First-principles data

[GGA-PBEsol] Ba3SrRh2O9 (P-3m1): formation energy from the elements = -1.87 eV atom⁻¹
[r²SCAN] MgYCu2 (P63/mmc): cell length a = 4.515 Å, length of lattice vector c = 8.386 Å, density ρ = 5.389 g/cc, avg. NN distance rNN = 2.739 Å, shortest Mg nearest-neighbour distance = 2.712 Å, longest Mg–neighbour distance in the first coordination sphere = 2.712 Å